ZnCdSeTe in P3m1 was studied in DFT (LDA), where its computed electronic band gap equals 0.74 eV.